1. cubic RuMn4W [F-43m, no. 216], molybdenum substituting for tungsten, 1 in 4: MS1 (remark: doubtful: the average over energy may be far from the value at the Fermi level itself, and can even change the other way) density of states within about 0.4 eV of the Fermi level 1.082 states/eV per atom
2. V10Mo [C2/m]: DFT-LDA density of states within about 0.4 eV of the Fermi level 1.508 states/eV per atom
3. tetragonal MoTaN [P4/nmm, no. 129], lithium substituting for molybdenum, 6.25% Li: HSE density of states within about 0.4 eV of the Fermi level 0.228 states/eV per atom
4. tetragonal Pt5TiP [P4/mmm, no. 123], tellurium substituting for phosphorus, 1 in 4: GGA-PBEsol density of states within about 0.4 eV of the Fermi level 0.678 states/eV per atom
5. chromium gallium carbide MAX phase: TM density of states within about 0.4 eV of the Fermi level 0.893 states/eV per atom
6. NbCr2Pd9 [P4/mmm]: r2SCAN+rVV10 density of states within about 0.4 eV of the Fermi level 0.798 states/eV per atom, spin polarisation near the Fermi level 46.04 %, largest spin moment on one atom 3.477 μB
7. hexagonal SnInY4C2 [P-6m2, no. 187], lead substituting for indium, 1 in 4: DFT-LDA density of states within about 0.4 eV of the Fermi level 0.520 states/eV per atom
8. CoNiW2P4 [P-3m1], neutral W vacancy, 32-atom cell: DFT-LDA density of states within about 0.4 eV of the Fermi level 0.364 states/eV per atom
9. Au4In4Sn3Sb [P1], neutral Au vacancy (next to 5 In and 3 Sn), 36-atom cell: HSE density of states within about 0.4 eV of the Fermi level 0.349 states/eV per atom
10. AlB2-type manganese diboride, aluminum substituting for manganese, 1 in 8: GGA-PBEsol (remark: not the ground state) density of states within about 0.4 eV of the Fermi level 0.368 states/eV per atom, spin polarisation near the Fermi level -1.66 %, net spin moment of the cell 12.44 μB, largest spin moment on one atom 2.326 μB
11. monoclinic Sn2Ag4Au3 [C2/m, no. 12]: GGA-PBEsol density of states within about 0.4 eV of the Fermi level 0.308 states/eV per atom
12. tetragonal Ag2PtY [I4/mmm, no. 139], copper substituting for silver, 1 in 18: r²SCAN density of states within about 0.4 eV of the Fermi level 0.295 states/eV per atom